Computed values

compound & symmetry & method & result \\
\hline
Rb3TaPo2S2 & Fmm2 & r²SCAN shifted to the HSE06 gap + spin-orbit coupling & theoretical offset of the absorption onset above the band gap 0.05 eV; direct optical absorption onset E$_{onset}$ at 10 μm⁻¹ 2.66 eV; α$_{dir}$(589 nm) 4.4 per μm; photovoltaic efficiency limit of a 0.5 μm film from direct optical transitions 23.1 % \\
Nb1 O4 Ti1 & C2/m & r²SCAN+U shifted to the HSE06 gap & theoretical offset of the absorption onset above the band gap 0.09 eV; direct optical absorption onset E$_{onset}$ at 10 μm⁻¹ 1.83 eV; α$_{dir}$(589 nm) 13 per μm; photovoltaic efficiency limit of a 0.5 μm film from direct optical transitions 28.5 % \\
La2 Se5 Sn1 Zn1 & Cmc2$_{1}$ & r²SCAN+rVV10 shifted to the HSE06 gap & theoretical offset of the absorption onset above the band gap 0.60 eV; direct optical absorption onset E$_{onset}$ at 10 μm⁻¹ 2.29 eV; α$_{dir}$(589 nm) 5.2 per μm; photovoltaic efficiency limit of a 0.5 μm film from direct optical transitions 16.3 % \\
Sr2ZnBiSb & Cmc21 & r²SCAN shifted to the HSE06 gap + spin-orbit coupling & theoretical offset of the absorption onset above the band gap 0.16 eV; direct optical absorption onset E$_{onset}$ at 10 μm⁻¹ 1.80 eV; α$_{dir}$(589 nm) 19 per μm; photovoltaic efficiency limit of a 0.5 μm film from direct optical transitions 13.1 % \\
Bi2 O1 S1 Sr5 & P4/mmm & r²SCAN+rVV10 shifted to the HSE06 gap & theoretical offset of the absorption onset above the band gap 0.04 eV; direct optical absorption onset E$_{onset}$ at 10 μm⁻¹ 2.14 eV; α$_{dir}$(589 nm) 7.7 per μm; photovoltaic efficiency limit of a 0.5 μm film from direct optical transitions 30.2 % \\
Ag2Ga2TeS3 & C2 & r²SCAN shifted to the HSE06 gap & theoretical offset of the absorption onset above the band gap 0.14 eV; direct optical absorption onset E$_{onset}$ at 10 μm⁻¹ 3.12 eV; α$_{dir}$(589 nm) 1.4 per μm; photovoltaic efficiency limit of a 0.5 μm film from direct optical transitions 20.7 % \\
Ag2 As3 & C2/m & r²SCAN shifted to the HSE06 gap & theoretical offset of the absorption onset above the band gap 0.41 eV; direct optical absorption onset E$_{onset}$ at 10 μm⁻¹ 1.73 eV; α$_{dir}$(589 nm) 20 per μm; photovoltaic efficiency limit of a 0.5 μm film from direct optical transitions 18.1 % \\
H5 Ni1 Sr2 & I4mm & r²SCAN shifted to the HSE06 gap & theoretical offset of the absorption onset above the band gap 0.02 eV; direct optical absorption onset E$_{onset}$ at 10 μm⁻¹ 1.68 eV; α$_{dir}$(589 nm) 17 per μm; photovoltaic efficiency limit of a 0.5 μm film from direct optical transitions 30.0 % \\
Ba2 Ca1 Ga2 P4 & C2/m & r²SCAN+rVV10 shifted to the HSE06 gap & theoretical offset of the absorption onset above the band gap 0.13 eV; direct optical absorption onset E$_{onset}$ at 10 μm⁻¹ 2.36 eV; α$_{dir}$(589 nm) 5.5 per μm; photovoltaic efficiency limit of a 0.5 μm film from direct optical transitions 23.0 % \\
F5 Mn3 O1 & P1 & r²SCAN+U shifted to the HSE06 gap & theoretical offset of the absorption onset above the band gap 0.06 eV; direct optical absorption onset E$_{onset}$ at 10 μm⁻¹ 1.97 eV; photovoltaic efficiency limit of a 0.5 μm film from direct optical transitions 26.4 % \\
Ac1 H1 Li1 N1 & P4/nmm & r²SCAN shifted to the HSE06 gap & theoretical offset of the absorption onset above the band gap 0.56 eV; direct optical absorption onset E$_{onset}$ at 10 μm⁻¹ 3.28 eV; α$_{dir}$(589 nm) 2.4 per μm; photovoltaic efficiency limit of a 0.5 μm film from direct optical transitions 15.3 % \\
Ba2 Fe1 O9 V2 & P2$_{1}$/m & r²SCAN+U shifted to the HSE06 gap & theoretical offset of the absorption onset above the band gap 0.39 eV; direct optical absorption onset E$_{onset}$ at 10 μm⁻¹ 3.42 eV; α$_{dir}$(589 nm) 0.20 per μm; photovoltaic efficiency limit of a 0.5 μm film from direct optical transitions 15.5 % \\